Computed values

1. Al2In5P7 in P1, #1, Si_In defect (site 2 of 5), sublattice concentration 1/10: DFT (LDA) calculated largest energy gap near the Fermi level 1.053 eV, calculated energy gap between occupied and unoccupied states 0.000 eV